First-principles data

At the rev-vdW-DF2 level, monoclinic manganese phosphorus trisulfide (C2/m) (+1% biaxial strain in the (001) plane) shows a longest S bond length in the first coordination shell of 2.050 Å and an out-of-plane strain ε_⊥ for the (001) orientation of -0.399 %.
According to PBE, orthorhombic Na2LiS3 (Amm2) (at 4.5 GPa) has a longest S bond length in the first coordination shell of 2.175 Å and a relative change in volume ΔV/V_0 of -11.49 %.
According to rev-vdW-DF2, orthorhombic Pb8SSe7 (Amm2) has a longest S bond length in the first coordination shell of 3.166 Å.
At the r2SCAN level, BaAg2SnS4 (I222) (+0.5% biaxial strain in the (001) plane) shows a longest S bond length in the first coordination shell of 2.464 Å.